PET-OMat-S (machine-learned potential) predicts that AgSbSe<sub>2</sub> (space group R-3m) has a shear modulus (Hill average) of 18.87 GPa, a Young's modulus (Hill average) of 50.98 GPa, an elastic constant C11 of 89.75 GPa, an elastic constant C12 of 45.35 GPa, an elastic constant C13 of 45.08 GPa and an elastic constant C33 of 67.35 GPa.